First-principles data

Crystal & Space group & Functional & Density ρ [g/cc] & Formation energy ΔE$_{cp}$ relative to the most competing phases [meV/atom] & Cohesive energy E$_c$ [eV per atom] & experiment \\
\hline
Lu2ZrO5 & P-1 & r2SCAN & 8.27 & 52 & 7.35 & - \\
In2TeSe4 & I4/m & r2SCAN+rVV10 & 5.61 & -2 & 3.15 & - \\
15R-SZn & R3m, rhombohedral & r2SCAN & 4.13 & -598 & 3.18 & SZn (phase not stated): density 4.09 g/cm³ (298 K, CVD); SZn (sphalerite, F-43m): cohesive energy 3.17 eV per atom \\
rhombohedral CsS$_2$Sc & R-3m, rhombohedral & r2SCAN+rVV10 & 3.94 & -30 & 4.80 & - \\